Calculated properties

Pb5SnS5Se [Pm]
functional: r2SCAN
heat of formation: -0.6 eV per atom

MoPtTe4 [P-6m2]
functional: PET-OMAD-S (machine-learned potential)
remark: doubtful: it includes the strain energy of another functional's geometry
heat of formation: -0.1 eV per atom

cubic SnCoIrV [F-43m]
functional: RPA@PBEsol
remark: doubtful: it includes the strain energy of another functional's geometry
heat of formation: -0.2 eV per atom

HfTiFe3As2 [R3m]
functional: MACE-MPA-0 (machine-learned potential)
heat of formation: -0.5 eV per atom

tetragonal AlPd₄Mg₃ [I4/mmm]
functional: r2SCAN
heat of formation: -0.8 eV per atom

triclinic C₆H₆B₂F₂O₄ [P-1]
functional: rVV10
heat of formation: -1.0 eV per atom

tetragonal Ga₄AgPd₃Ca₂ [P-4m2]
functional: r2SCAN
heat of formation: -0.6 eV per atom

SnGeP4Te8 [C2/m]
functional: r2SCAN+rVV10
heat of formation: 0.1 eV per atom

Zr2V2Si3 [C2/m]
functional: PBEsol
heat of formation: -0.6 eV per atom

monoclinic Ga₃B₅N₆Sb₂ [Pm]
functional: rev-vdW-DF2
heat of formation: 0.0 eV per atom

ZnHg3Te4 [P-43m]
functional: MACE-MPA-0 (machine-learned potential)
heat of formation: -0.3 eV per atom

cubic Co₂Ta [Fd-3m]
functional: PBEsol
heat of formation: -0.3 eV per atom

monoclinic Pd₂PtFe₂Mn [P2/m]
functional: GAM
remark: not the ground state; doubtful: it includes the strain energy of another functional's geometry
heat of formation: -0.2 eV per atom

PbHgZn2Te4 [P3m1]
functional: BEEF-vdW
heat of formation: -0.3 eV per atom

tetragonal RuCaC [P4/nmm]
functional: AM05
heat of formation: 0.1 eV per atom

monoclinic InAlCo₄Zr₄ [C2/m]
functional: PBEsol
heat of formation: -0.4 eV per atom

monoclinic RuMnSi₂ [P2₁]
functional: PBEsol
heat of formation: -0.6 eV per atom

HfPt3Se6Te2 [P3m1]
functional: SCAN+rVV10
heat of formation: -0.7 eV per atom

K3AsS4 [I-43m]
functional: r2SCAN+D3(BJ)-ATM
heat of formation: -1.1 eV per atom

cubic GaNiTa [F-43m]
functional: r2SCAN
heat of formation: -0.4 eV per atom

tetragonal TlCs₂Cl₅ [I4mm]
functional: PBEsol
heat of formation: -1.4 eV per atom

cubic PuSi [Pm-3m]
functional: GAM
heat of formation: -0.1 eV per atom

tetragonal YLa₂O₂ [I4/mmm]
functional: MACE-MPA-0 (machine-learned potential)
heat of formation: -2.2 eV per atom

tetragonal Be₄CsSb₃ [P4/mmm]
functional: r2SCAN
heat of formation: 0.0 eV per atom